Ni<sub>2</sub>Mo<sub>3</sub>O<sub>8</sub> [P6<sub>3</sub>mc], +2% uniaxial strain along [0001], other dimensions held by r2SCAN meta-GGA (remark: doubtful: a label or description may not fit the structure that was computed) => average nearest-neighbor distance ⟨d<sub>NN</sub>⟩ 1.964 angstrom, minimum first-shell distance around Mo 2.005 angstrom, longest Mo bond length in the first coordination shell 2.073 angstrom
V<sub>3</sub>Mo<sub>3</sub>Ge<sub>2</sub> [Pmm2], on the lattice of V3Cr3Ge2 by r2SCAN meta-GGA => average nearest-neighbor distance ⟨d<sub>NN</sub>⟩ 2.370 angstrom, mean distance between the molybdenum site and the 14 closest atoms 2.692 angstrom
Rh<sub>2</sub>NiCuAl<sub>4</sub> [Amm2], on the lattice of Co2NiCuAl4 by r2SCAN meta-GGA => average nearest-neighbor distance ⟨d<sub>NN</sub>⟩ 2.460 angstrom, mean distance between the rhodium site and the 14 closest atoms 2.645 angstrom
chalcopyrite CuAlS2 [I-42d], +2.25% shear strain between [100] and [001] by HSE06 hybrid DFT => average nearest-neighbor distance ⟨d<sub>NN</sub>⟩ 2.273 angstrom, minimum first-shell distance around S 2.253 angstrom, longest S bond length in the first coordination shell 2.331 angstrom
yttrium heptatantalate [P-6c2], +1.5% biaxial strain in the (0001) plane, other dimensions held by r2SCAN meta-GGA => average nearest-neighbor distance ⟨d<sub>NN</sub>⟩ 1.992 angstrom, minimum first-shell distance around Y 2.415 angstrom, longest Y bond length in the first coordination shell 2.653 angstrom
Ge<sub>2</sub>TeSe<sub>6</sub> [C2/m], on the lattice of Sn2TeSe6 by r2SCAN+rVV10 => average nearest-neighbor distance ⟨d<sub>NN</sub>⟩ 2.615 angstrom, mean distance between the germanium site and the 6 closest atoms 2.621 angstrom
TiAgSi<sub>2</sub> [P4/nmm], on the lattice of HfAgSi2 by r2SCAN meta-GGA => average nearest-neighbor distance ⟨d<sub>NN</sub>⟩ 2.704 angstrom, mean distance between the titanium site and the 8 closest atoms 2.749 angstrom
Na<sub>2</sub>ZnSiSe<sub>4</sub> [I-42m], on the lattice of Na2CdSiSe4 by HSE06 hybrid DFT => average nearest-neighbor distance ⟨d<sub>NN</sub>⟩ 2.483 angstrom, mean distance between the zinc site and the 4 closest atoms 2.589 angstrom
Ta<sub>3</sub>Ni [Pm-3n], on the lattice of Ta3Ru by r2SCAN meta-GGA => average nearest-neighbor distance ⟨d<sub>NN</sub>⟩ 2.646 angstrom, mean distance between the nickel site and the 12 closest atoms 2.874 angstrom
BaAlGeH [P3m1], +1.5% uniaxial strain along [0001], other dimensions held by DFT (PBEsol) => average nearest-neighbor distance ⟨d<sub>NN</sub>⟩ 2.152 angstrom, minimum first-shell distance around Ge 2.538 angstrom, longest Ge bond length in the first coordination shell 2.538 angstrom
NiTeBr [R3m], on the lattice of RhTeBr by rVV10 => average nearest-neighbor distance ⟨d<sub>NN</sub>⟩ 2.633 angstrom, mean distance between the nickel site and the 6 closest atoms 2.635 angstrom
MnFe<sub>2</sub>PtPd<sub>2</sub> [C2/m], on the lattice of MnFe2PtNi2 by DFT (PBEsol) => average nearest-neighbor distance ⟨d<sub>NN</sub>⟩ 2.523 angstrom, mean distance between the palladium site and the 12 closest atoms 2.569 angstrom
corundum-type Mg4Ta2O9 [P-3c1], +2% biaxial strain in the (11-20) plane, other dimensions held by DFT (PBEsol) => average nearest-neighbor distance ⟨d<sub>NN</sub>⟩ 1.982 angstrom, minimum first-shell distance around O 1.911 angstrom, longest O bond length in the first coordination shell 2.240 angstrom
BaIrCu2 [R-3m], on the lattice of BaNiCu2 by r2SCAN meta-GGA => average nearest-neighbor distance ⟨d<sub>NN</sub>⟩ 2.597 angstrom, mean distance between the iridium site and the 6 closest atoms 2.439 angstrom
KZnCoH6 [P312], on the lattice of RbZnCoH6 by DFT (PBEsol) => average nearest-neighbor distance ⟨d<sub>NN</sub>⟩ 1.689 angstrom, mean distance between the potassium site and the 6 closest atoms 2.592 angstrom
In3GaTe4, sheet, +1.5% uniaxial strain along a shortest lattice vector, other dimensions held by r2SCAN meta-GGA => average nearest-neighbor distance ⟨d<sub>NN</sub>⟩ 2.741 angstrom, vertical height h between the lowest and highest atoms 5.499 angstrom, minimum first-shell distance around Ga 2.638 angstrom, longest Ga bond length in the first coordination shell 2.737 angstrom
BeNa<sub>2</sub>GeO<sub>4</sub> [I-4], on the lattice of BeAg2GeO4 by r2SCAN meta-GGA => average nearest-neighbor distance ⟨d<sub>NN</sub>⟩ 1.857 angstrom, mean distance between the sodium site and the 4 closest atoms 2.360 angstrom
rhombohedral bismuth ferrite [R3c], +6.75% shear strain between [1-100] and [0001] by r2SCAN meta-GGA => average nearest-neighbor distance ⟨d<sub>NN</sub>⟩ 1.997 angstrom, minimum first-shell distance around Fe 1.929 angstrom, longest Fe bond length in the first coordination shell 2.243 angstrom
TiNbRu<sub>2</sub>Co<sub>2</sub> [Imm2], +2.25% biaxial strain in the (010) plane, other dimensions held by r2SCAN meta-GGA => average nearest-neighbor distance ⟨d<sub>NN</sub>⟩ 2.581 angstrom, minimum first-shell distance around Ti 2.833 angstrom, longest Ti bond length in the first coordination shell 3.041 angstrom
PbMoF<sub>6</sub> [R-3] by r2SCAN meta-GGA => average nearest-neighbor distance ⟨d<sub>NN</sub>⟩ 2.028 angstrom, mean distance between the lead site and the 6 closest atoms 2.461 angstrom
Hf2PtSi2 [C2/m], on the lattice of Hf2NiSi2 by r2SCAN meta-GGA => average nearest-neighbor distance ⟨d<sub>NN</sub>⟩ 2.464 angstrom, mean distance between the platinum site and the 4 closest atoms 2.384 angstrom
H<sub>4</sub>GeNBr<sub>3</sub> [R3], on the lattice of H4GeNCl3 by HSE06+D3 => average nearest-neighbor distance ⟨d<sub>NN</sub>⟩ 1.634 angstrom, mean distance between the bromine site and the 2 closest atoms 2.425 angstrom
Pd3Se4 [Fd-3m], on the lattice of Mn3Se4 by r2SCAN meta-GGA => average nearest-neighbor distance ⟨d<sub>NN</sub>⟩ 2.539 angstrom, mean first-shell distance ⟨R⟩ for the Pd site 2.559 angstrom
ZnSnSb2 [I-42d], +2.4% uniaxial strain along [110], other dimensions held by r2SCAN meta-GGA => average nearest-neighbor distance ⟨d<sub>NN</sub>⟩ 2.706 angstrom, minimum first-shell distance around Zn 2.659 angstrom, longest Zn bond length in the first coordination shell 2.680 angstrom
trippkeite copper(II) metaarsenite, +1.5% biaxial strain in the (110) plane, other dimensions held by r2SCAN+D3(BJ) => average nearest-neighbor distance ⟨d<sub>NN</sub>⟩ 1.814 angstrom, minimum first-shell distance around As 1.771 angstrom, longest As bond length in the first coordination shell 1.834 angstrom
copper iron sulfide [P-4m2], on the lattice of CuAlS2 by r2SCAN meta-GGA => average nearest-neighbor distance ⟨d<sub>NN</sub>⟩ 2.279 angstrom, mean distance between the iron site and the 4 closest atoms 2.287 angstrom
La<sub>4</sub>FeCuCo<sub>2</sub>Ge<sub>8</sub> [Cm], -4.5% biaxial strain in the (001) plane, other dimensions held by r2SCAN meta-GGA => average nearest-neighbor distance ⟨d<sub>NN</sub>⟩ 2.508 angstrom, minimum first-shell distance around La 3.075 angstrom, longest La bond length in the first coordination shell 3.690 angstrom
Hf<sub>5</sub>Te<sub>4</sub> [I4/m], +1% biaxial strain in the (001) plane, other dimensions held by r2SCAN meta-GGA => average nearest-neighbor distance ⟨d<sub>NN</sub>⟩ 2.931 angstrom, minimum first-shell distance around Te 2.909 angstrom, longest Te bond length in the first coordination shell 3.104 angstrom
Rb<sub>2</sub>NaCoH<sub>6</sub> [P-3m1], +1.2% shear strain between [0001] and [1-100] by HSE06 hybrid DFT => average nearest-neighbor distance ⟨d<sub>NN</sub>⟩ 1.886 angstrom, minimum first-shell distance around Rb 2.817 angstrom, longest Rb bond length in the first coordination shell 3.012 angstrom
Mg<sub>4</sub>SSe<sub>2</sub>Te [C222], +1.6% uniaxial strain along [001], other dimensions held by r2SCAN meta-GGA => average nearest-neighbor distance ⟨d<sub>NN</sub>⟩ 2.552 angstrom, minimum first-shell distance around S 2.484 angstrom, longest S bond length in the first coordination shell 2.488 angstrom
MnNi7 [Cmmm], on the lattice of MnPd7 by DFT (PBEsol) => average nearest-neighbor distance ⟨d<sub>NN</sub>⟩ 2.637 angstrom, mean distance between the nickel site and the 12 closest atoms 2.727 angstrom
scheelite-type barium tungstate [I4<sub>1</sub>/a], -2.25% biaxial strain in the (001) plane, other dimensions held by r2SCAN meta-GGA => average nearest-neighbor distance ⟨d<sub>NN</sub>⟩ 1.943 angstrom, minimum first-shell distance around W 1.789 angstrom, longest W bond length in the first coordination shell 1.789 angstrom